* amorphous InGaZnO4 of low density (5.53 g/cm³), O atom (bonded to 1 In, 1 Ga and 2 Zn; 3.05 Å from the defect) at interstitial H (charge +1; as a hydroxyl; nearest metals Ga at 2.5 Å, In at 2.7 Å, In at 2.7 Å, In at 2.8 Å and Zn at 3.1 Å): r2SCAN (remark: such values missed their lab check; a learned potential made the glass) ¹⁷O quadrupole coupling C_Q (eQV_zz/h) -2.68 MHz, EFG asymmetry parameter η 0.66
* amorphous SiO2 with 4.1 F per nm², etch step (*O)2SiF2 + CF4(g) → (*O)SiF3 + *OCF3 (CF4 breaking the Si-O back bond), at the Si that starts bonded to F at 1.56, F at 1.58, O at 1.60 and O at 1.61 Å, whose 1.61 Å bond breaks, 1.45 nm² cell: r2SCAN+rVV10 (remark: not checked against measurements; one patch of a glass that a learned potential made; one site of one small amorphous model; the surface is metastable, as it has a lower form) energy of adsorption before reaction (negative = favourable) -0.33 eV, E_rxn (product minus isolated reactants) 0.11 eV